Calculated properties

Crystal & Space group & Case & Theory & Average electron effective mass [mₑ] \\
\hline
MgCu2SiSe4 & Pmn21 & -4.5% uniaxial strain along [100], other dimensions held & revTPSS & 0.15 \\
trigonal sulphur (S) & P3121, No. 152 & - & PBE & 1.40 \\